First-principles data

crystal & space group & method & static dielectric constant ε0 & measured \\
\hline
MoSe2 & R3m & HSE06+D3 & 13.9 & MoSe2 (2H, P63/mmc): static permittivity 17.8 (in the basal plane, infrared reflectivity) \\